Calculated properties

Rb2MoO2S2 (C2/c), (001) surface plane, d_slab = 12.7 Å | r²SCAN+SOC | ionization potential: 5.93 eV
CdZnTe2 (Pmc2_1), (110) surface plane, d_slab = 7.7 Å | HSE12s | ionization potential: 5.84 eV